DFT results

Ca2AuN (R3m), on the lattice of Sr2AuN by HSE → average nearest-neighbor distance ⟨dNN⟩ 2.745 Å, ⟨dNN⟩ (Ca site, 3-fold coordination) 2.558 Å
Pt5Tl (Cmmm) by GAM → V/N 17 Å^3/atom
monoclinic PS (C2/c), at 4 GPa by vdW-DF-C09 (remark: without LO-TO splitting) → highest optical phonon frequency at Γ 448 cm⁻¹
ZrTiSi (P4/nmm) by GGA-PBEsol → mean density of states in a window of roughly ±0.2 eV centred on EF 0.849 states/eV per atom, shear modulus (VRH average) 67.50 GPa, E_Hill 174.8 GPa, free-carrier plasma energy averaged over all directions 3.717 eV, Drude ħω_p (ab-plane component) 4.089 eV, ωp ∥ c 2.831 eV
trigonal Ba3Hf2SnO9 (P-3m1) by r2SCAN+D3(BJ)-ATM (remark: doubtful: it includes the strain energy of another functional's geometry) → formation energy from the elements -3.3 eV per atom
cubic MnV4W (F-43m) by GGA-PBEsol (remark: without LO-TO splitting) → highest optical phonon frequency at Γ 449 cm⁻¹
trigonal Zr2SnS5Se (P3m1), at 1 GPa by HSE06+D3(BJ) → calculated smallest valence-to-conduction band gap at the same k-point 1.826 eV
monoclinic Al2InB2As5 (Cm) by MS0 → calculated band gap Eg 0.7 eV
rock salt InN, +0.5% uniaxial strain along [111] by r2SCAN+rVV10 → ΔE vs. the undeformed cell 0.277 meV atom⁻¹, σ (uniaxial, tension positive) 1.618 GPa
trigonal RbNaTeCl6 (P312) by GGA-PBEsol → lowest optical-branch frequency at the BZ center (negative for an imaginary mode) 17.51 cm⁻¹, ⟨ε∞⟩ 2.901, mean long-wavelength refractive index 1.703, birefringence Δn (ne − no) -0.065
trigonal Li3LuAs2 (P-3m1) by optB88-vdW → formation energy from the elements -1.0 eV per atom
cubic NaMoTl2F6 (Fm-3m), +1% biaxial strain in the (111) plane by DD-r2SCANH → calculated band gap Eg 4.6 eV
monoclinic Y2ScNa3O6 (C2/m) by MACE-MPA-0 (machine-learned potential) → formation energy from the elements -2.9 eV per atom
orthorhombic GaAl4P5 (Imm2) by GGA-PBEsol → low-frequency dielectric constant 11
ThOsH6 (R-3m), +1% biaxial strain in the (10-10) plane by r²SCAN (remark: without LO-TO splitting) → highest optical phonon frequency at Γ 2113 cm⁻¹
monoclinic AuGeAs2 (C2/m), +2% biaxial strain in the (100) plane by MACE-MPA-0 (machine-learned potential) → ΔE vs. the undeformed cell 6.674 meV atom⁻¹, direction-averaged in-plane stress σip (positive for tension) 2.429 GPa